* Pb10O13B3I3 (space group #9): DFT (r2SCAN) ΔEf -1.59 eV/atom
* AuFeZr3 (space group #69): DFT (r2SCAN) ρλ product along the least favorable axis 35.3 ×10⁻¹⁶ Ω m²
* Ti8C4Bi (space group #12): DFT (r2SCAN) occupation n_3d per Ti atom 2.9, Ti 3d-band center vs. EF (occupied states) -2.09 eV, occupation n_2p per C atom 3.4, C 2p-band center vs. EF (occupied states) -3.53 eV, occupation n_6s per Bi atom 1.7, Bi 6s-band center vs. EF (occupied states) -11.87 eV
* Fe4TmGe2 (space group #58): DFT (r2SCAN) first-neighbor distance r(Fe–Fe) 2.39 Å, Fe–Ge nearest-neighbor distance 2.41 Å, Tm–Ge nearest-neighbor distance 2.95 Å
* CaLa2S4 (space group I-42d): r2SCAN shifted to the HSE06 gap long-wavelength index of refraction 2.53, electronic dielectric constant 6.41, refractive index at 589 nm 2.69, double refraction at long wavelengths 0.025, Δn(589 nm) 0.029, Abbe number 12 [expt.: CaLa2S4 (I-43d): refractive index = 2.6 (single crystal, long-wavelength electronic limit n_inf, extrapolated)]
* RhNiY2O6 (space group #12): r2SCAN+U shifted to the HSE06 gap calculated E_onset − Eg 0.07 eV, photon energy hν at the 10 per micron onset of direct absorption 1.62 eV, direct-transition absorption coefficient α(589 nm) 26 per μm, ideal solar conversion efficiency of a 0.5 micron thick PV cell without phonon-assisted absorption 28.8 %
* CsRuAgH6 (space group Cm): DFT (r2SCAN) effective mass of electrons 0.46 m₀
* Mg2InVO6 (space group R3): DFT (r2SCAN) Pugh's ratio B/G 2.18, longitudinal acoustic velocity 7.16 km s⁻¹, transverse acoustic velocity 3.82 km s⁻¹, average sound velocity 4.26 km s⁻¹, Debye temperature 578 K, theoretical minimum κL 1.7 W m⁻¹ K⁻¹